Calculated properties

formula, case, method, remark, "log10 of the net rate per site in s⁻¹ at 150 °C, for this reaction in the absence of competing ones", "log10 of the net rate per site in s⁻¹ at 250 °C, for this reaction in the absence of competing ones", "log10 of the net rate per site in s⁻¹ at 350 °C, for this reaction in the absence of competing ones", "log10 of the net rate per site in s⁻¹ at 450 °C, for this reaction in the absence of competing ones"
bare W(110), "reaction C4H12NSi* + H2O → C4H13NSi + OH* at a full inhibitor layer of bis(dimethylamino)dimethylsilane (bound by SiMe2(NMe2)2 → SiC4H12N* + C2H6N*; 1.3 per nm²), 1.48 nm² cell, gas at 10 Pa", transition-state theory on optB88-vdW//r²SCAN+rVV10, r2SCAN+rVV10 missed its lab check on layers' densities and losses; the adsorbed product is no minimum; the loss may only thin the layer; the products lie above the transition state; with estimated vibrations, -11.7, -5.6, -1.6, 0.3